Simulation summary

O vacancy with added N near the interface of monoclinic HfO2(001) on amorphous SiO2, located in the monoclinic-phase HfO₂, 0.2 Å off interface #1
functional: TASK
remark: one site in one model; shallow levels aren't counted; includes a wider rearrangement of the stack
stable charge with the Fermi level at the VBM of monoclinic HfO2: 3 e
stable charge with the Fermi level at the CBM of monoclinic HfO2: -1 e